Compound, Space group, System, measured, Theory, Remark, Result
orthorhombic K2CdSiO4, Pca2_1, -, -, r2SCAN+rVV10, -, V/N 15 Å3/atom
antifluorite dilithium oxide, -, -, -, DFT (r2SCAN), -, lowest hole effective mass in any crystal direction 2.19 mₑ; effective hole mass mh* along the direction of largest mass 2.19 mₑ; abs(Ev↑ − Ev↓) 0.00 eV; separation ΔE between the top valence band and the next lower band at the hole band edge 0.00 eV
Rb3Cd7TlIn3Sb13, Cm, -, -, hybrid DFT (HSE06), -, computed band-gap energy 0.9 eV
tetragonal Pb4MgSe5, I4/m, -, -, r2SCAN+rVV10, -, V/N 27 Å3/atom
Fe2O3, C2/m, wavelength: 193, "Fe2O3 (α, R-3c): electronic permittivity 7 (in the basal plane, 298 K, infrared-active phonon modes)", HSE06 with independent particles, -, absorption coefficient α at λ = 193 nm from the HSE06 band structure 77.38 per μm; ion-clamped IPA dielectric constant computed on HSE06 bands 4.64; constringence from HSE06 hybrid-functional bands 15.0
tetragonal Sr4Al6WO16, I-4, -, -, hybrid DFT (HSE06), -, computed band-gap energy 5.2 eV
ilmenite-type zinc tin trioxide, R-3, -, -, DFT (r2SCAN), -, shear modulus 48 GPa; Young's modulus of elasticity 131 GPa
monoclinic Cu3AsSe3S, Cm, -, -, DFT (r2SCAN), -, volumetric mass density 5.41 g/cm³; E_hull (compound itself excluded from the hull) 13 meV/atom; atomisation energy per atom 3.35 eV/atom; DOS(EF) 0.20 per eV per atom
cubic Zr3TaNi2, Fd-3m, -, -, DFT (r2SCAN), -, net magnetic moment μ 0.0 Bohr magnetons per atom
(001)-oriented orthorhombic Mn4BeB3 surface, Imm2, -, -, DFT (r2SCAN), -, surface energy 2.1 J/m²
LiAuZn2, Fm-3m, -, -, DFT (r2SCAN), -, compression modulus 96 GPa
hexagonal Rh2B, P6_3/mmc, -, -, DFT (r2SCAN), -, E_hull (compound itself excluded from the hull) 66 meV/atom; DOS(EF) 0.78 per eV per atom
cubic TiMoRu2, Fm-3m, -, -, DFT (PBEsol), -, volumetric mass density 10.01 g/cm³; E_hull (compound itself excluded from the hull) 233 meV/atom; DOS(EF) 1.60 per eV per atom
hexagonal CrMnSi4, P6_222, "double counting: fixed, bands: r2scan, kelvin: 600", -, "r2SCAN+DMFT at 600 K with a fixed double counting, paramagnetic, with an assumed rate for phonons", with mostly assumed scattering, "ρ(T = 600 K) calculated within DMFT 166 uOhm cm; S (DMFT, 600 K) -9 μV K⁻¹"
tetragonal CuAlGe2P4, I-42m, -, -, HSE06+D3, -, net magnetic moment μ 0.0 Bohr magnetons per atom
PdO2, Pnma, -, -, r2SCAN+rVV10, -, V/N 11 Å3/atom
Tb2Ni6Al9Sn, P6/mmm, -, -, DFT (r2SCAN), -, compression modulus 127 GPa
Ba6Ni5O15, R32, temperature: 300, -, r2SCAN+U, without scattering by spins, "largest principal value of the r2SCAN+U BTE lattice thermal conductivity tensor at 300 K 2.56 W/(m·K); average lattice thermal conductivity of the isotopically pure crystal at 300 K (BTE, r2SCAN+U) 2.13 W/(m·K); lattice thermal conductivity along the a axis at 300 K from the Boltzmann transport equation with r2SCAN+U 1.90 W/(m·K); lattice contribution to the thermal conductivity along b at 300 K (Peierls–Boltzmann equation, r2SCAN with a Hubbard U correction) 1.90 W/(m·K); κph ∥ c (300 K, BTE, r2SCAN with Hubbard U) 2.56 W/(m·K)"
Al2Si7C7N2, Pmn21, -, -, hybrid DFT (HSE06), -, electron complexity factor (HSE06) 2.4; smallest principal electron effective mass (HSE06) 0.27 mₑ; HSE06 electron effective mass along the heaviest direction 0.45 mₑ; minimum same-k energy spacing from the lowest conduction band to the next near the conduction band minimum in HSE06 0.00 eV; assured Fermi surface complexity factor for electrons from HSE06 1.3; assured conduction-band density of states effective mass at the HSE06 level 0.37 mₑ
tetragonal Mg4BeSe5, I-4, -, -, r2SCAN+rVV10, -, enthalpy of formation -1.3 eV/atom
AlSiP, P3m1, "temperature: 300, grain: 20", -, r2SCAN+rVV10, -, κL along c at 300 K (r2SCAN-BTE) 81.40 W/(m·K)
Zr10Co5Ir4CuSn2Bi8, P-4, "temperature: 900, bands: hse06, carriers: electrons, doping: 19", -, "strained cells' levels (r2SCAN, without spin-orbit coupling)", -, deformation potential constant E1 for electrons 0.7 eV
rhombohedral tin monotelluride, R3m, -, SnTe (Fm-3m): thermal conductivity 9.1 W/(m K) (300 K), Boltzmann equation in r2SCAN, -, "fraction of the phonon thermal conductivity carried by interband tunneling at 300 K (r2SCAN BTE) 3.58 %; anisotropy factor κ_lat(max)/κ_lat(min) at T = 300 K from the BTE with the r2SCAN meta-GGA 1.21; lattice thermal conductivity along the least conductive direction at 300 K (BTE, r2SCAN) 1.61 W/(m·K); mean relative phonon linewidth at 300 K (BTE, r2SCAN) 3.54 %; avg. lattice thermal conductivity (LTC) at 300 K with the r2SCAN meta-GGA 1.83 W/(m·K)"
tetragonal BaBe2P2, I4/mmm, -, -, DFT (r2SCAN), -, V/N 18 Å3/atom
cubic Sr12Nd4O15, Im-3m, -, -, DFT (r2SCAN), -, compression modulus 98 GPa
Cu2HgGeTeS3, Cm, -, -, r2SCAN+rVV10, -, volumetric mass density 6.00 g/cm³; E_hull (compound itself excluded from the hull) 69 meV/atom; atomisation energy per atom 3.39 eV/atom
tetragonal GeSi4C5, I-4, -, -, hybrid DFT (HSE06), -, computed direct gap Eg^dir 2.92 eV; computed band gap including spin-orbit coupling 2.31 eV
chalcopyrite CuBS2, -, carriers: both, -, "PBEsol, with HSE06's band energies", -, "acoustic phonon contribution to electron resistivity (to the nearest 5%) 30 %; HSE06 electron DOS effective mass 0.43 mₑ; μh (best axis, full matrix elements) 510 cm²/(V s); basal-plane hole mobility (tetragonal, trigonal or hexagonal crystal) 390 cm²/(V s); μp ∥ c (uniaxial crystal) 510 cm²/(V s); μ(m*_DOS/m0)^(3/2) for holes 290 cm²/(V s)"
hexagonal niobium digermanide, P6_222, -, -, DFT (r2SCAN), -, shear modulus 116 GPa; Young's modulus of elasticity 278 GPa
nickelskutterudite (NiAs3), Im-3, -, -, DFT (r2SCAN), -, V/N 18 Å3/atom
orthorhombic Na2PdTeSe, Imm2, -, -, QSGW with the vertex, -, fundamental gap from vertex-corrected quasiparticle self-consistent GW 0.84 eV; lowest direct QP bandgap (QSGW incl. vertex correction) 1.86 eV
tetragonal LiLaMg2, P4/nmm, -, -, DFT (r2SCAN), -, compression modulus 33 GPa